Formula  Symmetry  Case  Theory  Remark  Result
Ga2(CN2)3  R-3c, No. 167  -  HSE  -  volume 12 Å³ per atom
CaSi2Se5  Cmce, No. 64  -  r²SCAN  -  density 3.54 g/cm³; energy above competing phases 30 meV/atom; cohesive energy 3.95 eV/atom
CsRbHf4Zr4N10  Pm, No. 6  -  r²SCAN  -  energy of formation -1.7 eV per atom
CaHf2N3  P-3m1, No. 164  -  r²SCAN  -  net moment 0.0 μB per atom
Na5Bi4S9  I4/mmm, No. 139  -  r²SCAN+rVV10  -  net moment 0.0 μB per atom
Ge  -  -  HSE  -  calculated band gap 0.8 eV
Na2B4N5H  Pnma  -  HSE  -  calculated band gap 4.0 eV
La2N2S  C2/c  -  DD-r²SCANH with spin-orbit coupling  -  calculated band gap 1.4 eV
KNaHgTe  F-43m, No. 216  -  HSE  -  calculated least direct gap 1.86 eV
Ca4As2O  I-42d, No. 122  -  HSE  -  calculated band gap 1.5 eV
Li5AlF8  P63mc, No. 186  -  r²SCAN  -  density 2.73 g/cm³; energy above competing phases 18 meV/atom; cohesive energy 4.69 eV/atom
CuW2N3  P-6m2, No. 187  neutral V_N center, under nitrogen-rich conditions  r²SCAN  -  defect formation energy 2.4 eV
ZrIr  Pnma, No. 62  -  r²SCAN  -  energy of formation -1.0 eV per atom
MgZr8Al2Pb3SnN4  Pm, No. 6  -  r²SCAN  -  energy of formation -1.0 eV per atom
CsTi3W4Si14N28  P-6, No. 174  -  r²SCAN  -  density 4.50 g/cm³; energy above competing phases 66 meV/atom; cohesive energy 6.09 eV/atom; states at Fermi level 0.08 per eV per atom
Nb2CoAl3  P4/mmm, No. 123  -  r²SCAN  the magnetic order is undecided  largest atomic moment 0.82 μB; magnetisation 0.00 T; size of the spin polarisation at Fermi level 0.00 %; lead of parallel spins over the best other order -4 meV per magnetic atom
Pr23Mg4Pt7  P63mc, No. 186  -  r²SCAN  -  shear modulus 19 GPa; Young's modulus 52 GPa
LiBaSrOsO6  F-43m, No. 216  -  r²SCAN  -  largest atomic moment 0.45 μB; magnetisation 0.09 T; lead of parallel spins over the best other order 15 meV per magnetic atom
Na9Li3BiNb3O16  R3m, No. 160  -  r²SCAN  -  density 4.29 g/cm³; energy above competing phases 37 meV/atom; cohesive energy 4.77 eV/atom
ZrSnO3  P21/c  -  r²SCAN  -  energy of formation -2.7 eV per atom
ScHf7N10  P1  -  r²SCAN  -  energy of formation -1.9 eV per atom
Hf4Nb2Pt6In4SnSb  C2  -  r²SCAN  -  bulk modulus 161 GPa
(111) GaAs3O9 surface  Cc, No. 9  -  r²SCAN  may be polar  surface energy 0.8 J/m²
Ca7AgZn8O16  Pmn21, No. 31  -  r²SCANh  -  density 5.14 g/cm³; energy above competing phases 60 meV/atom
B4As3P  I-42m, No. 121  -  HSE  -  calculated least direct gap 2.03 eV; calculated band gap with spin-orbit coupling 1.77 eV
Ba2Ru3Ga8  Cmmm, No. 65  -  r²SCAN  -  energy of formation -0.4 eV per atom
CaGa3Si  I4mm, No. 107  -  r²SCAN  -  density 4.68 g/cm³; energy above competing phases 78 meV/atom; cohesive energy 3.37 eV/atom; states at Fermi level 0.21 per eV per atom
(011) Cs2MgHg2S4 surface  Ibam, No. 72  -  r²SCAN+rVV10  -  surface energy 0.3 J/m²
(100) Cu5InSi2Se8 surface  C2, No. 5  -  r²SCAN  -  surface energy 0.4 J/m²
Ba6Al2O9  I4/m, No. 87  -  HSE  -  calculated least direct gap 4.09 eV
La5Al3Ti3O18  C2/m  (010) surface  r²SCAN  -  surface energy 1.5 J/m²
Ba2Ag2CdTe2SeF2  Imm2, No. 44  -  r²SCAN  -  energy of formation -1.9 eV per atom